With harmonic transition-state theory on rev-vdW-DF2, we obtain for the reaction AlH(CH3)Cl* → AlHCl* + CH3* on Al-terminated γ-TiAl(110) (remark: this method missed its lab check on barriers) a base-10 logarithm of the forward reaction rate constant in s⁻¹ at 200 °C of 7.6, a base-10 logarithm of the forward reaction rate constant in s⁻¹ at 300 °C of 8.4, a base-10 logarithm of the forward reaction rate constant in s⁻¹ at 400 °C of 9.1, a log10 of the reverse rate constant in s⁻¹ at 300 °C, per site at unit coverages of 11.2 and a log10 of the probability of reaction per surface impingement from the gas at 300 °C of 0.0. With harmonic transition-state theory on RPBE//rev-vdW-DF2, we obtain for the reaction AlH2(CH3)* → AlH(CH3)* + H* on Al-terminated RuAl(100) (remark: the saddle has no imaginary mode on a rigid slab) a base-10 logarithm of the forward reaction rate constant in s⁻¹ at 200 °C of 2.2, a base-10 logarithm of the forward reaction rate constant in s⁻¹ at 300 °C of 4.1, a base-10 logarithm of the forward reaction rate constant in s⁻¹ at 400 °C of 5.5, a log10 of the reverse rate constant in s⁻¹ at 300 °C, per site at unit coverages of 10.0 and a log10 of the probability of reaction per surface impingement from the gas at 300 °C of 0.0. With harmonic transition-state theory on optB88-vdW//rev-vdW-DF2, we obtain for the elementary step CH₂CHCHCHO* + O* → CH₂CHCHCO* + OH* on Ru(0001) (remark: the same calculation in rev-vdW-DF2 missed its lab check on barriers) a log10 of the site-normalized forward rate constant in s⁻¹ at unit coverages, 200 °C of -1.6, a log10 of the site-normalized forward rate constant in s⁻¹ at unit coverages, 300 °C of 1.0, a log10 of the site-normalized forward rate constant in s⁻¹ at unit coverages, 400 °C of 2.8 and a log10 of the reverse rate constant in s⁻¹ at 300 °C, per site at unit coverages of 4.2. Calculations on cyclo[CH(O)CHCH₂CH₂CHCH]_ad + O_ad → cyclo[CH(O)CHCH₂CHCHCH]_ad + OH_ad on the (211) surface of Rh with harmonic transition-state theory on optB88-vdW//rev-vdW-DF2 (remark: the same calculation in rev-vdW-DF2 missed its lab check on barriers) yield a log10 of the site-normalized forward rate constant in s⁻¹ at unit coverages, 200 °C of 3.4, a log10 of the site-normalized forward rate constant in s⁻¹ at unit coverages, 300 °C of 5.0, a log10 of the site-normalized forward rate constant in s⁻¹ at unit coverages, 400 °C of 6.2 and a log10 of the reverse rate constant in s⁻¹ at 300 °C, per site at unit coverages of -0.7. Calculations on the reaction C2H4* → CH2CH* + H* on Co/Si-terminated CoSi(100) with harmonic transition-state theory on r²SCAN+rVV10//rev-vdW-DF2 (remark: the same calculation in rev-vdW-DF2 missed its lab check on barriers; the slab's lower magnetic state isn't used) yield a base-10 logarithm of the forward reaction rate constant in s⁻¹ at 200 °C of 1.7, a base-10 logarithm of the forward reaction rate constant in s⁻¹ at 300 °C of 3.5, a base-10 logarithm of the forward reaction rate constant in s⁻¹ at 400 °C of 4.8, a log10 of the reverse rate constant in s⁻¹ at 300 °C, per site at unit coverages of 4.3 and a log10 of the probability of reaction per surface impingement from the gas at 300 °C of -0.5. With harmonic transition-state theory on optB88-vdW//rev-vdW-DF2, we obtain for SiHI₂(ads) → SiI₂(ads) + H(ads) on the Mo(111) surface (remark: the same calculation in rev-vdW-DF2 missed its lab check on barriers; the path may rise further; only an estimate, as no saddle converged; further bonds break past the saddle) a base-10 logarithm of the forward reaction rate constant in s⁻¹ at 200 °C of 12.1, a base-10 logarithm of the forward reaction rate constant in s⁻¹ at 300 °C of 12.2, a base-10 logarithm of the forward reaction rate constant in s⁻¹ at 400 °C of 12.2 and a log10 of the reverse rate constant in s⁻¹ at 300 °C, per site at unit coverages of 7.9. With harmonic transition-state theory on optB88-vdW//rev-vdW-DF2, we obtain for the reaction Ti(N(CH3)2)3(NH2)(Cp)* → Ti(N(CH3)2)2(NH2)(Cp)* + N(CH3)2* on N/Ti-terminated TiN(100) (remark: the same calculation in rev-vdW-DF2 missed its lab check on barriers) a base-10 logarithm of the forward reaction rate constant in s⁻¹ at 200 °C of 10.2, a base-10 logarithm of the forward reaction rate constant in s⁻¹ at 300 °C of 11.1, a base-10 logarithm of the forward reaction rate constant in s⁻¹ at 400 °C of 11.8 and a log10 of the reverse rate constant in s⁻¹ at 300 °C, per site at unit coverages of -2.0. With harmonic transition-state theory on optB88-vdW//rev-vdW-DF2, we obtain for the conversion of adsorbed Co(tmeda)Cl₂ and adsorbed AlH(CH₃)₂ to adsorbed Co(tmeda)Cl and adsorbed AlH(CH₃)₂Cl on the Al/Co termination of CoAl(110) (tmeda: tetramethylethylenediamine) (remark: the same calculation in rev-vdW-DF2 missed its lab check on barriers; only an estimate, as no saddle converged; further bonds break past the saddle) a log10 of the site-normalized forward rate constant in s⁻¹ at unit coverages, 200 °C of 8.2, a log10 of the site-normalized forward rate constant in s⁻¹ at unit coverages, 300 °C of 8.7, a log10 of the site-normalized forward rate constant in s⁻¹ at unit coverages, 400 °C of 9.0 and a log10 of the reverse rate constant in s⁻¹ at 300 °C, per site at unit coverages of 5.2. Calculations on the decomposition of the HCl adsorbate to Cl and H adatoms on mixed Ni/Si-terminated NiSi(111) with harmonic transition-state theory on rev-vdW-DF2 (remark: this method missed its lab check on barriers) yield a base-10 logarithm of the forward reaction rate constant in s⁻¹ at 200 °C of 11.6, a base-10 logarithm of the forward reaction rate constant in s⁻¹ at 300 °C of 11.6, a base-10 logarithm of the forward reaction rate constant in s⁻¹ at 400 °C of 11.6, a log10 of the reverse rate constant in s⁻¹ at 300 °C, per site at unit coverages of -3.6 and a log10 of the probability of reaction per surface impingement from the gas at 300 °C of -0.4. With harmonic transition-state theory on RPBE//rev-vdW-DF2, we obtain for the reaction CH3N(CH2)CH2O* → CH3N(CH2)CH2* + O* on Cu(111) (remark: no saddle was found on the path) a base-10 logarithm of the forward reaction rate constant in s⁻¹ at 200 °C of 7.6, a base-10 logarithm of the forward reaction rate constant in s⁻¹ at 300 °C of 8.7, a base-10 logarithm of the forward reaction rate constant in s⁻¹ at 400 °C of 9.5 and a log10 of the reverse rate constant in s⁻¹ at 300 °C, per site at unit coverages of 13.1. With harmonic transition-state theory on optB88-vdW//rev-vdW-DF2, we obtain for the reaction Co(iPr-amd)* + H* → Co* + HiPr-amd* on Si-terminated CoSi2(111) (HiPr-amd: N,N'-diisopropylacetamidine, iPr-amd: N,N'-diisopropylacetamidinate) (remark: the same calculation in rev-vdW-DF2 missed its lab check on barriers; the saddle is only one stage's, and another may be higher; DFT didn't follow the whole path) a log10 of the site-normalized forward rate constant in s⁻¹ at unit coverages, 200 °C of 2.2, a log10 of the site-normalized forward rate constant in s⁻¹ at unit coverages, 300 °C of 4.1, a log10 of the site-normalized forward rate constant in s⁻¹ at unit coverages, 400 °C of 5.4 and a log10 of the reverse rate constant in s⁻¹ at 300 °C, per site at unit coverages of 9.8. With harmonic transition-state theory on optB88-vdW//rev-vdW-DF2, we obtain for BF₂(ads) → BF(ads) + F(ads) on the W(110) surface (remark: the same calculation in rev-vdW-DF2 missed its lab check on barriers) a base-10 logarithm of the forward reaction rate constant in s⁻¹ at 200 °C of 9.5, a base-10 logarithm of the forward reaction rate constant in s⁻¹ at 300 °C of 10.0, a base-10 logarithm of the forward reaction rate constant in s⁻¹ at 400 °C of 10.4 and a log10 of the reverse rate constant in s⁻¹ at 300 °C, per site at unit coverages of 5.2. With harmonic transition-state theory on r²SCAN+rVV10//rev-vdW-DF2, we obtain for the surface step TiCl₂* + H* ⟶ TiCl* + HCl* on C54-type TiSi₂(111) terminated by Si (remark: the same calculation in rev-vdW-DF2 missed its lab check on barriers) a log10 of the site-normalized forward rate constant in s⁻¹ at unit coverages, 200 °C of -2.5, a log10 of the site-normalized forward rate constant in s⁻¹ at unit coverages, 300 °C of 0.3, a log10 of the site-normalized forward rate constant in s⁻¹ at unit coverages, 400 °C of 2.3 and a log10 of the reverse rate constant in s⁻¹ at 300 °C, per site at unit coverages of 10.4. With harmonic transition-state theory on RPBE//rev-vdW-DF2, we obtain for the reaction Ti(N(CH3)2)(Cp)* → Ti(Cp)* + N(CH3)2* on Al-terminated Al3Ti(110) (remark: the program warned about an electronic state) a base-10 logarithm of the forward reaction rate constant in s⁻¹ at 200 °C of 5.9, a base-10 logarithm of the forward reaction rate constant in s⁻¹ at 300 °C of 7.2, a base-10 logarithm of the forward reaction rate constant in s⁻¹ at 400 °C of 8.1 and a log10 of the reverse rate constant in s⁻¹ at 300 °C, per site at unit coverages of 3.6. With harmonic transition-state theory on RPBE//rev-vdW-DF2, we obtain for the reaction SiCl2F2* → SiCl2F* + F* on Ni-terminated δ-Ni2Si(100) (axes b < a < c) (remark: the path may rise further; only an estimate, as no saddle converged; further bonds break past the saddle; the reactant is unbound in this method, so this means little) a base-10 logarithm of the forward reaction rate constant in s⁻¹ at 200 °C of 10.1, a base-10 logarithm of the forward reaction rate constant in s⁻¹ at 300 °C of 10.4 and a base-10 logarithm of the forward reaction rate constant in s⁻¹ at 400 °C of 10.6. Calculations on the ligand dissociation step AlH(Me-amd)(ad) → AlH(ad) + Me-amd(ad) on the Al/Rh-terminated (110) face of RhAl (Me-amd: N,N'-dimethylacetamidinate) with harmonic transition-state theory on r²SCAN+rVV10//rev-vdW-DF2 (remark: the same calculation in rev-vdW-DF2 missed its lab check on barriers; a much lower path may exist; DFT didn't follow the whole path) yield a base-10 logarithm of the forward reaction rate constant in s⁻¹ at 200 °C of -13.4, a base-10 logarithm of the forward reaction rate constant in s⁻¹ at 300 °C of -9.3, a base-10 logarithm of the forward reaction rate constant in s⁻¹ at 400 °C of -6.4 and a log10 of the reverse rate constant in s⁻¹ at 300 °C, per site at unit coverages of 1.8. With harmonic transition-state theory on RPBE//rev-vdW-DF2, we obtain for the reaction MoO(H2O)(NH2)* → MoO(NH2)* + H2O* on Mo/N-terminated β-Mo2N(001) (remark: the saddle is mainly another motion than the bond's breaking) a base-10 logarithm of the forward reaction rate constant in s⁻¹ at 200 °C of 10.1, a base-10 logarithm of the forward reaction rate constant in s⁻¹ at 300 °C of 10.7, a base-10 logarithm of the forward reaction rate constant in s⁻¹ at 400 °C of 11.1 and a log10 of the reverse rate constant in s⁻¹ at 300 °C, per site at unit coverages of 10.5. Calculations on Ni(CH₂CHCH₂)(CH₂CHCH)(ads) → Ni(CH₂CHCH₂)(ads) + CH₂CHCH(ads) on mixed-terminated (Al/Ni) NiAl(110) with harmonic transition-state theory on optB88-vdW//rev-vdW-DF2 (remark: the same calculation in rev-vdW-DF2 missed its lab check on barriers; the saddle has no imaginary mode on a rigid slab) yield a base-10 logarithm of the forward reaction rate constant in s⁻¹ at 200 °C of 7.6, a base-10 logarithm of the forward reaction rate constant in s⁻¹ at 300 °C of 8.6, a base-10 logarithm of the forward reaction rate constant in s⁻¹ at 400 °C of 9.2 and a log10 of the reverse rate constant in s⁻¹ at 300 °C, per site at unit coverages of 8.7. With harmonic transition-state theory on optB88-vdW//rev-vdW-DF2, we obtain for the reaction CO* → C* + O* on Al-terminated θ-CuAl2(001) (remark: the same calculation in rev-vdW-DF2 missed its lab check on barriers) a base-10 logarithm of the forward reaction rate constant in s⁻¹ at 200 °C of 9.4, a base-10 logarithm of the forward reaction rate constant in s⁻¹ at 300 °C of 10.0, a base-10 logarithm of the forward reaction rate constant in s⁻¹ at 400 °C of 10.5, a log10 of the reverse rate constant in s⁻¹ at 300 °C, per site at unit coverages of -9.5 and a log10 of the probability of reaction per surface impingement from the gas at 300 °C of -0.1. With harmonic transition-state theory on RPBE//rev-vdW-DF2, we obtain for SiBrCH₃(a) → SiCH₃(a) + Br(a) on the Si-terminated (10-12) face of NbSi₂ (remark: the saddle has no imaginary mode on a rigid slab; the surface itself rearranges) a base-10 logarithm of the forward reaction rate constant in s⁻¹ at 200 °C of 10.0, a base-10 logarithm of the forward reaction rate constant in s⁻¹ at 300 °C of 10.4, a base-10 logarithm of the forward reaction rate constant in s⁻¹ at 400 °C of 10.7 and a log10 of the reverse rate constant in s⁻¹ at 300 °C, per site at unit coverages of 3.2. Calculations on the reaction HCO* → CH* + O* on Co(0001) with harmonic transition-state theory on RPBE//rev-vdW-DF2 yield a base-10 logarithm of the forward reaction rate constant in s⁻¹ at 200 °C of 4.8, a base-10 logarithm of the forward reaction rate constant in s⁻¹ at 300 °C of 6.2, a base-10 logarithm of the forward reaction rate constant in s⁻¹ at 400 °C of 7.2 and a log10 of the reverse rate constant in s⁻¹ at 300 °C, per site at unit coverages of 0.5. Calculations on the reaction BN* → B* + N* on Si-terminated tetragonal MoSi2(112) with harmonic transition-state theory on rev-vdW-DF2 (remark: this method missed its lab check on barriers; the surface itself rearranges) yield a base-10 logarithm of the forward reaction rate constant in s⁻¹ at 200 °C of -1.1, a base-10 logarithm of the forward reaction rate constant in s⁻¹ at 300 °C of 1.4 and a base-10 logarithm of the forward reaction rate constant in s⁻¹ at 400 °C of 3.1. Calculations on the bond-breaking step that turns adsorbed AlCl₃ into adsorbed AlCl₂ plus chlorine adatom on Al/Sc-terminated Al₃Sc(111) with harmonic transition-state theory on RPBE//rev-vdW-DF2 yield a base-10 logarithm of the forward reaction rate constant in s⁻¹ at 200 °C of 11.3, a base-10 logarithm of the forward reaction rate constant in s⁻¹ at 300 °C of 11.5, a base-10 logarithm of the forward reaction rate constant in s⁻¹ at 400 °C of 11.7, a log10 of the reverse rate constant in s⁻¹ at 300 °C, per site at unit coverages of 9.4 and a log10 of the probability of reaction per surface impingement from the gas at 300 °C of 0.0. Calculations on CFC(O)O(ads) → CC(O)O(ads) + F(ads) on the Ir(111) surface with harmonic transition-state theory on optB88-vdW//rev-vdW-DF2 (remark: the same calculation in rev-vdW-DF2 missed its lab check on barriers) yield a base-10 logarithm of the forward reaction rate constant in s⁻¹ at 200 °C of 7.5, a base-10 logarithm of the forward reaction rate constant in s⁻¹ at 300 °C of 8.5, a base-10 logarithm of the forward reaction rate constant in s⁻¹ at 400 °C of 9.2 and a log10 of the reverse rate constant in s⁻¹ at 300 °C, per site at unit coverages of 7.5. With harmonic transition-state theory on rev-vdW-DF2, we obtain for TaCl₂(a) → TaCl(a) + Cl(a) on the Al-terminated (110) face of Al₃Ta (remark: this method missed its lab check on barriers) a base-10 logarithm of the forward reaction rate constant in s⁻¹ at 200 °C of 5.2, a base-10 logarithm of the forward reaction rate constant in s⁻¹ at 300 °C of 6.4, a base-10 logarithm of the forward reaction rate constant in s⁻¹ at 400 °C of 7.3 and a log10 of the reverse rate constant in s⁻¹ at 300 °C, per site at unit coverages of 10.3. With harmonic transition-state theory on optB88-vdW//rev-vdW-DF2, we obtain for SiCl₂N(CH₃)₂(a) → SiClN(CH₃)₂(a) + Cl(a) on the Si-terminated (111) face of NiSi₂ (remark: the same calculation in rev-vdW-DF2 missed its lab check on barriers) a base-10 logarithm of the forward reaction rate constant in s⁻¹ at 200 °C of 4.1, a base-10 logarithm of the forward reaction rate constant in s⁻¹ at 300 °C of 5.3, a base-10 logarithm of the forward reaction rate constant in s⁻¹ at 400 °C of 6.2 and a log10 of the reverse rate constant in s⁻¹ at 300 °C, per site at unit coverages of 4.2. With harmonic transition-state theory on rev-vdW-DF2, we obtain for BN* → B* + N* on Si-terminated tetragonal WSi₂(112) (remark: this method missed its lab check on barriers; the surface itself rearranges) a base-10 logarithm of the forward reaction rate constant in s⁻¹ at 200 °C of -1.0, a base-10 logarithm of the forward reaction rate constant in s⁻¹ at 300 °C of 1.4 and a base-10 logarithm of the forward reaction rate constant in s⁻¹ at 400 °C of 3.1. With harmonic transition-state theory on optB88-vdW//rev-vdW-DF2, we obtain for the reaction Al(C2H5)2(Cp)* → Al(C2H5)2* + (Cp)* on Al/Ir-terminated IrAl(110) (remark: the same calculation in rev-vdW-DF2 missed its lab check on barriers) a base-10 logarithm of the forward reaction rate constant in s⁻¹ at 200 °C of 8.7, a base-10 logarithm of the forward reaction rate constant in s⁻¹ at 300 °C of 9.9, a base-10 logarithm of the forward reaction rate constant in s⁻¹ at 400 °C of 10.7, a log10 of the reverse rate constant in s⁻¹ at 300 °C, per site at unit coverages of 9.9 and a log10 of the probability of reaction per surface impingement from the gas at 300 °C of 0.0. With harmonic transition-state theory on r²SCAN+rVV10//rev-vdW-DF2, we obtain for the reaction Ta(N(CH3)2)(NH2)* → Ta(N(CH3)2)(NH)* + H* on N-terminated ε-TaN(10-11) (remark: the same calculation in rev-vdW-DF2 missed its lab check on barriers) a base-10 logarithm of the forward reaction rate constant in s⁻¹ at 200 °C of 6.9, a base-10 logarithm of the forward reaction rate constant in s⁻¹ at 300 °C of 8.2, a base-10 logarithm of the forward reaction rate constant in s⁻¹ at 400 °C of 9.1 and a log10 of the reverse rate constant in s⁻¹ at 300 °C, per site at unit coverages of -2.2. Calculations on the reaction C2H6* → 2 CH3* on Si-terminated MnP-type RhSi(011) (axes b < a < c) with harmonic transition-state theory on RPBE//rev-vdW-DF2 (remark: the reactant is unbound in this method, so this means little) yield a base-10 logarithm of the forward reaction rate constant in s⁻¹ at 200 °C of -9.5, a base-10 logarithm of the forward reaction rate constant in s⁻¹ at 300 °C of -5.5 and a base-10 logarithm of the forward reaction rate constant in s⁻¹ at 400 °C of -2.8. With harmonic transition-state theory on RPBE//rev-vdW-DF2, we obtain for the reaction CNC(CH2)NC* → CNCNC* + CH2* on Ni(111) a base-10 logarithm of the forward reaction rate constant in s⁻¹ at 200 °C of -12.4, a base-10 logarithm of the forward reaction rate constant in s⁻¹ at 300 °C of -8.0, a base-10 logarithm of the forward reaction rate constant in s⁻¹ at 400 °C of -5.0 and a log10 of the reverse rate constant in s⁻¹ at 300 °C, per site at unit coverages of 9.2.